Simulation summary

Compound	Space group	Functional	Remark	Bulk elastic modulus [GPa]
NiAuAl2	P3m1, trigonal	SevenNet-l3i5 (machine-learned potential)	-	129
HfZr2S3Se3	P3m1, trigonal	rVV10	-	37
NaK2I3	I4/mmm	PET-MAD-S 1.6 (machine-learned potential)	-	14
PdIn2	Fm-3m	HISS	-	91
ordered GeS0.25Se0.25Te0.5	R-3m, rhombohedral	PBEsol	-	62
Mn2FePt9	P-3m1, trigonal	PET-OMat-S (machine-learned potential)	-	196
Mg6CdO7	Immm, orthorhombic	PET-OMAD-S (machine-learned potential)	-	148
Hf3ZrCN3	Pm-3m, cubic	PBEsol	-	273
MnNi5	P4/mmm, tetragonal	MACE-MPA-0 (machine-learned potential)	not the ground state	169
CsYTe2	P6_3/mmc, hexagonal	PET-MAD-S 1.6 (machine-learned potential)	-	29
Rb2LuScS4	P2/m, monoclinic	MACE-MPA-0 (machine-learned potential)	-	44
CdAu2Ag6Zn3	C2/m	PET-OMat-S (machine-learned potential)	-	89
KSrSCl	R3m, rhombohedral	PET-OMat-S (machine-learned potential)	-	24
Hf3ScTi4As4	I4mm, tetragonal	PBEsol	-	146
KH4WNS4	I-4, tetragonal	rVV10	-	15
ordered ZnS0.6Se0.2Te0.2	Imm2, orthorhombic	PET-MAD-S 1.6 (machine-learned potential)	-	66